First-principles data

| formula | symmetry | system | theory | remark | result |
|---|---|---|---|---|---|
| surface formed by adsorbing HCl on bare GaN(10-10) at an areal density of 3.0 nm⁻² | - | removal of one surface atom as GaCl3(g), periodic surface cell, 0.99 nm² in area | r2SCAN+rVV10 | not checked against measurements; an upper bound | lowest removal energy found among the sites, with any ligands supplied by the surface 6.86 eV |
| InAl7N8 | Cm | interstitial Ti, an ordered alloy | DD-RSH-CAM | a lower state may be missing; a further charge may be stable; this method missed its lab check | upper limit of the stable charge-state range 4 e; minimum stable charge state 0.00 e |
| the gas-phase reaction Ca(dmp)2 → Ca(dmp) + dmp | - | dmp: 3-dimethylaminopropyl | a collision-limit estimate on r2SCAN-D4//PBE0-D3(BJ) | not checked against measurements | log10 of an upper bound on the high-pressure rate constant in s⁻¹ at 200 °C -6.9; log10 of an upper bound on the high-pressure rate constant in s⁻¹ at 300 °C -2.0; log10 of an upper bound on the high-pressure rate constant in s⁻¹ at 400 °C 1.4 |
| surface reaction C2H5(ads) → C2H4(ads) + H(ads) on ScSi(010) with mixed Sc/Si termination (c < a < b) | - | - | harmonic transition-state theory on optB88-vdW//rev-vdW-DF2 | the same calculation in rev-vdW-DF2 missed its lab check on barriers | log10(k1/s⁻¹), forward step, T = 200 °C 5.4; log10(k1/s⁻¹), forward step, T = 300 °C 6.9; log10(k1/s⁻¹), forward step, T = 400 °C 7.9; lg(k_rev/s⁻¹) at 300 °C, site-normalised, unit coverages 8.4 |